First-principles data

compound, system, theory, remark, zero-point correction to the activation barrier (from the adsorbed state) [eV], zero-point correction to the transition-state energy (relative to the separated reactants) [eV], zero-point correction to the adsorption energy before reaction [eV], zero-point correction to the reaction energy (from the separated reactants to the product) [eV]
2×1 reconstruction of the clean Si(001) surface, "reaction GeH3C4H9(g) → GeH2C4H9* + H* (dissociative adsorption) at the two atoms of one dimer (bare Si and bare Si), 2.36 nm² simulation cell", r2SCAN+rVV10, -, -0.02, -0.03, -0.01, 0.03
a-SiO2 with a free-OH surface coverage of 1.4 groups/nm², "etch step (*O)2SiF2 + Cl2(g) → (*O)SiClF2 + *OCl (Cl2 breaking the Si-O back bond; once the site has reacted with 1 HF), reacting Si: initial d(Si-F) = 1.58, 1.58 Å, d(Si-O) = 1.59, 1.60 Å, 1.59 Å bond broken, 1.45 nm² supercell", r2SCAN+rVV10, "one patch of a glass that a learned potential made; one site of one small amorphous model; the surface is metastable, as it has a lower form", -0.02, 0.00, 0.02, 0.00